Computed values

Experiment gives B4La (P4/mbm) a = 7.323, c = 4.181 Å (tetragonal). LAK gives B4La (space group P4/mbm) a lattice constant a of 7.352 Å and a lattice constant c of 4.211 Å.